DFT results

When Cr1 Cs1 F6 H2 [C2/c] is calculated with r2SCAN+U+rVV10, the exfoliation energy normalised by in-plane area is 11.1 meV Å⁻², the E_exfoliation is 32 meV/atom, the exfoliation energy from a more stable stacking is 12.2 meV Å⁻² and the monolayer E_vac − E_VBM is 7.63 eV. We ran CCSD(T) embedded in RPA+ on interstitial Ge diffusion in zinc-blende gallium(III) phosphide (q=+2) (remark: The region's orbitals weren't clearly set apart from the rest in both structures, so the two regions may not be alike) and found that its migration energy barrier for 3D percolation is 1.27 eV. We ran DFT (r2SCAN) on electron self-trapping in monoclinic indium orthotantalate and found that its polaron stabilization energy is 0.04 eV, its E_c − E_t is 0.67 eV and its strain energy of the distorted lattice is 0.63 eV. We ran hybrid DFT (HSE06) on a Cu vacancy in Ba1 Cu1 Se1 Te2 Y1 [Cmcm] and found that its ε(0/-1) − E_v is 0.03 eV and its E_c − ε(0/-1) is 1.24 eV. We ran r2SCAN+rVV10 with HSE06 band edges on a F substitutional on O in α-Bi2O2(SeO3) (under growth conditions most conducive to the defect, on the 4a site at (0, 0, 0.25)) (remark: further charges may be stable) and found that its midgap formation energy is 0.17 eV. We ran DFT (r2SCAN) on the (111) surface of monoclinic AlNbO4 [C2/m] (ending in O over NbO and Al) and found that its specific surface energy is 0.66 J/m^2. When the (10-1) surface of Au3F8 (gold fluoride) [P21/c] (F termination above AuF2, F and Au, from the bulk band edges) is calculated with hybrid DFT (HSE06), the electron affinity is 6.65 eV. We ran r2SCAN with HSE06 band edges on H at an interstitial site in InGaO3 (indium gallium oxide) [R-3] and found that its ε(+1/0) − E_v is 3.40 eV and its E_c − ε(+1/0) is 0.02 eV.